DFT results

Q: What does r2SCAN ΔSCF on r2SCAN+rVV10 geometries give for an N atom (bonded to H, C and N) of intact adsorbed 1,2,4-triazole on a-HfO2 (6.7 OH/nm²) (adsorbed at an areal density of 0.84/nm²) (remark: its lab check passed, but had no case like this; one small patch, and a learned potential made the glass)?
A: The N 1s core ionization energy (relative to the vacuum level of the surface with no adsorbate, calibrated using one experimental peak) is 406.42 eV.

Q: What does r2SCAN ΔSCF on r2SCAN+rVV10 geometries give for a surface N atom (bonded to H and Si, and to Hf of the adsorbate; accepting an H bond from N; 0.1 Å above the adsorbate-free surface's top heavy atom) beside the adsorbed product of the step N-Hf(NEtMe)3* + NH3 → N-Hf(NH2)(NEtMe)2* + HNEtMe (earlier: Hf(NEtMe)4 binds at N-H and loses NEtMe as HNEtMe) on (0001)-oriented β-Si3N4 with surface concentrations of 6.0 × 10¹⁴ NH2/cm² and 6.0 × 10¹⁴ NH/cm² (adsorbed at an areal density of 0.67/nm²) (remark: its lab check passed, but had no case like this; the product may have lower forms)?
A: The N 1s core ionization energy (relative to the vacuum level of the surface with no adsorbate, calibrated using one experimental peak) is 400.28 eV, the XPS chemical shift of N 1s from the substrate component is -0.14 eV, the initial-state contribution to the N 1s core-level shift relative to the substrate peak is -0.21 eV and the core-hole screening contribution to the N 1s BE shift relative to the substrate signal is 0.07 eV.

Q: What does PBEsol ΔSCF on r2SCAN+rVV10 geometries give for an N atom (in C3H8N; bonded to 2 C, and to Si of the surface; accepting an H bond from O) of reacted Hf(NEtMe)4 (split into C6H16HfN2 (on O and Si) and 2 × C3H8N (on Si)) on dried a-SiO2 slab with a free OH coverage of 1.4 nm⁻² and strained Si exposed at the surface (adsorbed at an areal density of 0.69/nm²) (remark: its lab check passed, but had no case like this; one small patch, and a learned potential made the glass; the surface is metastable, as it has a lower form; other products may be lower)?
A: The N 1s core ionization energy (relative to the vacuum level of the surface with no adsorbate, calibrated using one experimental peak) is 404.27 eV.

Task: estimate the HSE06 ΔSCF on r2SCAN+rVV10 geometries result for an N atom (bonded to 3 C, and to Al of the surface) of intact adsorbed NMe3 on a-Al2O3 (7.2 OH/nm²) (adsorbed at an areal density of 0.90/nm²) (remark: one small patch, and a learned potential made the glass; the surface is metastable, as it has a lower form).
Answer: N 1s core ionization energy (relative to the vacuum level of the surface with no adsorbate, calibrated using one experimental peak) 405.84 eV

Task: estimate the r2SCAN ΔSCF on r2SCAN+rVV10 geometries result for an N atom (bonded to 2 C and Ta; N-C 1.45 Å, N-Ta 2.08 Å) of intact adsorbed Ta(NMe2)5 on clean Ir(111) (adsorbed at an areal density of 0.98/nm²) (remark: its lab check passed, but had no case like this; partly dissociated, with a bond stretched by over 18%; the hole is probably overscreened in this small cell; a charge-transfer final state, so the main line may lie higher).
Answer: binding energy E_b of the nitrogen 1s level with respect to the Fermi energy after calibration to one experimental line 397.61 eV

Task: estimate the r2SCAN ΔSCF on r2SCAN+rVV10 geometries result for an N atom (bonded to 2 N, and to Ti of the surface) of intact adsorbed benzotriazole on clean TiN(100) surface (adsorbed at an areal density of 0.86/nm²) (remark: its lab check passed, but had no case like this).
Answer: binding energy E_b of the nitrogen 1s level with respect to the Fermi energy after calibration to one experimental line 399.67 eV, XPS chemical shift of N 1s from the substrate component 2.45 eV, initial-state contribution to the N 1s core-level shift relative to the substrate peak 2.74 eV and core-hole screening contribution to the N 1s BE shift relative to the substrate signal -0.29 eV

Q: What does HSE06 ΔSCF on r2SCAN+rVV10 geometries give for a surface N atom (bonded to 2 H and Al, and to Al of the adsorbate; donating 2 H bonds to N; level with the adsorbate-free surface's top heavy atom) beside the adsorbed product of the step N-H* + AlMe2Cl → N-AlMeCl* + CH4 on NH2/H-terminated AlN(10-10) (one NH2 on each top-layer Al, one H on each top-layer N) (adsorbed at an areal density of 1.08/nm²) (remark: its lab check passed, but had no case like this; the product may have lower forms)?
A: The N 1s core ionization energy (relative to the vacuum level of the surface with no adsorbate, calibrated using one experimental peak) is 402.81 eV and the XPS chemical shift of N 1s from the substrate component is 1.87 eV.

Q: What does RPBE ΔSCF on r2SCAN+rVV10 geometries give for an N atom (in C6H18N3Sn; bonded to 2 C and Sn; N-C 1.41 to 1.45 Å, N-Sn 2.12 Å) of reacted Sn(NMe2)4 (split into C6H18N3Sn (on Ru) and C2H6N (on Ru)) on (2×2)-O/Ru(0001) (0.25 ML, hcp hollow) (adsorbed at an areal density of 0.99/nm²) (remark: its lab check passed, but had no case like this; other products may be lower)?
A: The binding energy E_b of the nitrogen 1s level with respect to the Fermi energy after calibration to one experimental line is 397.59 eV.